O3-sodium cobalt oxide [R-3m, No. 166], +2% isotropic strain within the (0001) plane | AM05+U | volume 9.5 Å³ per atom
monoclinic Mg4BrClI6 [Cm, No. 8] | r²SCAN+D3(BJ) | volume 32.3 Å³ per atom
orthorhombic Ce2Fe3CoP4 [C222, No. 21] | DFT (PBEsol) | volume 14.3 Å³ per atom
Ag3AsSe4 [P-43m] | DFT (LDA) | volume 25.3 Å³ per atom
cubic BaSrFe2O6 [Fm-3m, No. 225] | HSE12s | volume 11.8 Å³ per atom
trigonal ordered Ga0.5Al0.5As [P3m1, No. 156], +1.5% isotropic strain within the (0001) plane | optPBE-vdW | volume 24.5 Å³ per atom
monoclinic BaWAs3 [C2/m, No. 12], external pressure of 1.5 GPa | DFT (r2SCAN) | volume 28.1 Å³ per atom
monoclinic Au3BiSe4 [C2/m, No. 12] | PET-OMAD-S (machine-learned potential) | volume 22.3 Å³ per atom